{"formula": "orthorhombic strontium germanide (Sr2Ge3)", "sg": "Cmcm, no. 63", "case": "(131) surface plane", "xc": "DFT-r2SCAN", "workfunction [eV]": 3.25}
{"formula": "tetragonal samarium copper antimonide (SmCuSb2)", "sg": "P4/nmm, no. 129", "case": "(101) surface plane", "xc": "DFT-PBEsol", "workfunction [eV]": 4.45}
{"formula": "orthorhombic calcium titanium oxide (CaTi2O4)", "sg": "Cmcm, no. 63", "case": "(130) surface plane", "xc": "r2SCAN+rVV10", "workfunction [eV]": 1.41}
{"formula": "orthorhombic Fe-Ni compound Fe7Ni5 (201)", "sg": "Cmmm, no. 65", "xc": "DFT-r2SCAN", "workfunction [eV]": 4.93}